Simulation summary

## GePdTi [#189], under uniaxial strain of +0.8% in the [0001] direction
r2SCAN results
electronic DOS in a window of about ±0.2 eV centered on the Fermi energy: 0.505 states/eV per atom
total energy per atom referenced to zero strain: 0.487 meV atom⁻¹
uniaxial stress (+ tensile, − compressive): 0.900 GPa

## Sr2Ni3ZnGe4 [P-4m2]
PBEsol results
electronic DOS in a window of about ±0.2 eV centered on the Fermi energy: 0.481 states/eV per atom